Simulation summary

compound; space group; method; result
Ba2LaF7; P2_1/c; r²SCAN; "EFG tensor eigenvalue Vzz for La 20.0 ×10²¹ V/m²; electric field gradient asymmetry η at the lanthanum nucleus 0.88; absolute value of eQV_zz/h at the lanthanum nucleus 99.8 MHz; highest pure quadrupole resonance frequency of lanthanum 19.6 MHz"
RbK2H3; Immm; r²SCAN; "EFG tensor eigenvalue Vzz for Rb 1.72 ×10²¹ V/m²; electric field gradient asymmetry η at the rubidium nucleus 0.45; absolute value of eQV_zz/h at the rubidium nucleus 5.55 MHz; highest pure quadrupole resonance frequency of rubidium 2.87 MHz; EFG tensor eigenvalue Vzz for K -0.39 ×10²¹ V/m²; electric field gradient asymmetry η at the potassium nucleus 0.95"
Sc3SiC; P4/mbm; r²SCAN; "EFG tensor eigenvalue Vzz for Si 1.21 ×10²¹ V/m²; electric field gradient asymmetry η at the silicon nucleus 0.69; EFG tensor eigenvalue Vzz for C 0.02 ×10²¹ V/m²"
LiAlAs2O7; C2; r²SCAN; "EFG tensor eigenvalue Vzz for Li 0.21 ×10²¹ V/m²; electric field gradient asymmetry η at the lithium nucleus 0.75; absolute value of eQV_zz/h at the lithium nucleus 0.199 MHz; highest pure quadrupole resonance frequency of lithium 0.109 MHz; EFG tensor eigenvalue Vzz for Al 0.56 ×10²¹ V/m²; electric field gradient asymmetry η at the aluminum nucleus 0.16"
Rb2NiBr4Cl2; I4/mmm; r²SCAN+U+rVV10; "EFG tensor eigenvalue Vzz for Rb 0.40 ×10²¹ V/m²; electric field gradient asymmetry η at the rubidium nucleus 0.00; absolute value of eQV_zz/h at the rubidium nucleus 1.30 MHz; highest pure quadrupole resonance frequency of rubidium 0.651 MHz; EFG tensor eigenvalue Vzz for Ni 0.50 ×10²¹ V/m²; electric field gradient asymmetry η at the nickel nucleus 0.00"
Y3PtAl5; P-62m; r²SCAN; "EFG tensor eigenvalue Vzz for Y -4.28 ×10²¹ V/m²; electric field gradient asymmetry η at the yttrium nucleus 0.72"
Na2Li2MoO4; P-1; r²SCAN+U; "EFG tensor eigenvalue Vzz for Na 1.91 ×10²¹ V/m²; electric field gradient asymmetry η at the sodium nucleus 0.27; absolute value of eQV_zz/h at the sodium nucleus 4.80 MHz; highest pure quadrupole resonance frequency of sodium 2.43 MHz; EFG tensor eigenvalue Vzz for Li 0.121 ×10²¹ V/m²; electric field gradient asymmetry η at the lithium nucleus 0.77"
MnVAsO6; P-31c; r²SCAN+U; "EFG tensor eigenvalue Vzz for Mn -0.30 ×10²¹ V/m²; electric field gradient asymmetry η at the manganese nucleus 0.00; absolute value of eQV_zz/h at the manganese nucleus 2.40 MHz; highest pure quadrupole resonance frequency of manganese 0.720 MHz; EFG tensor eigenvalue Vzz for V 2.63 ×10²¹ V/m²; electric field gradient asymmetry η at the vanadium nucleus 0.00"
Cu3Zn3Te2O12; I213; r²SCAN+U; "EFG tensor eigenvalue Vzz for Cu -17.9 ×10²¹ V/m²; electric field gradient asymmetry η at the copper nucleus 0.06; absolute value of eQV_zz/h at the copper nucleus 95.3 MHz; highest pure quadrupole resonance frequency of copper 47.7 MHz; EFG tensor eigenvalue Vzz for Zn 9.54 ×10²¹ V/m²; electric field gradient asymmetry η at the zinc nucleus 0.09"
ZrMnNi4; F-43m; r²SCAN; "EFG tensor eigenvalue Vzz for Zr 0.00 ×10²¹ V/m²; EFG tensor eigenvalue Vzz for Mn 0.00 ×10²¹ V/m²; EFG tensor eigenvalue Vzz for Ni -3.32 ×10²¹ V/m²; electric field gradient asymmetry η at the nickel nucleus 0.00; absolute value of eQV_zz/h at the nickel nucleus 13.0 MHz; highest pure quadrupole resonance frequency of nickel 6.50 MHz"
Ba3Pd2Au4; C2/m; r²SCAN; "EFG tensor eigenvalue Vzz for Pd 8.91 ×10²¹ V/m²; electric field gradient asymmetry η at the palladium nucleus 0.04; absolute value of eQV_zz/h at the palladium nucleus 142 MHz; highest pure quadrupole resonance frequency of palladium 42.6 MHz"
Ag2InSnTe4; I-42m; r²SCAN+rVV10; "EFG tensor eigenvalue Vzz for Sn 1.63 ×10²¹ V/m²; electric field gradient asymmetry η at the tin nucleus 0.00; EFG tensor eigenvalue Vzz for Te -27.3 ×10²¹ V/m²; electric field gradient asymmetry η at the tellurium nucleus 0.98"
GaTaO4; C2/m; r²SCAN; "EFG tensor eigenvalue Vzz for Ga 3.69 ×10²¹ V/m²; electric field gradient asymmetry η at the gallium nucleus 0.23; absolute value of eQV_zz/h at the gallium nucleus 15.3 MHz; highest pure quadrupole resonance frequency of gallium 7.69 MHz; EFG tensor eigenvalue Vzz for Ta 18.8 ×10²¹ V/m²; electric field gradient asymmetry η at the tantalum nucleus 0.89"
CsTl2MnCl5; I4/mcm; r²SCAN+U+rVV10; "EFG tensor eigenvalue Vzz for Cs -1.70 ×10²¹ V/m²; electric field gradient asymmetry η at the cesium nucleus 0.00; absolute value of eQV_zz/h at the cesium nucleus 0.141 MHz; highest pure quadrupole resonance frequency of cesium 0.030 MHz; EFG tensor eigenvalue Vzz for Tl -8.04 ×10²¹ V/m²; electric field gradient asymmetry η at the thallium nucleus 0.38"
Sb2OTe2; C2/m; r²SCAN+rVV10; "EFG tensor eigenvalue Vzz for O -8.52 ×10²¹ V/m²; electric field gradient asymmetry η at the oxygen nucleus 0.29; absolute value of eQV_zz/h at the oxygen nucleus 5.27 MHz; highest pure quadrupole resonance frequency of oxygen 1.56 MHz"
CaLaIr4Si4; P4/mmm; r²SCAN; "EFG tensor eigenvalue Vzz for Ca -1.73 ×10²¹ V/m²; electric field gradient asymmetry η at the calcium nucleus 0.00; absolute value of eQV_zz/h at the calcium nucleus 1.70 MHz; highest pure quadrupole resonance frequency of calcium 0.365 MHz; EFG tensor eigenvalue Vzz for La -9.52 ×10²¹ V/m²; electric field gradient asymmetry η at the lanthanum nucleus 0.00"